Compound & Case & Theory & Remark & Surface energy [J/m²] \\
\hline
NiAs-type SnCu(10-10) & 3.6 Å film & r2SCAN & doubtful: it includes the strain energy of another functional's geometry & 0.72 \\